DFT results

1. ordered Al1.5In0.5O3 (space group Pc, no. 7): DFT (PBEsol) energy of formation -2.68 eV per atom
2. Ge3Sn2Si3 (space group Cm): PW91 (remark: doubtful: it includes the strain energy of another functional's geometry) energy of formation 0.16 eV per atom
3. K2PtCl6-type Rb2HfCl6: DFT (PBEsol) energy of formation -2.24 eV per atom
4. Sc4In2AlGaN8 (space group Fmm2, no. 42): DFT (PBEsol) energy of formation -1.11 eV per atom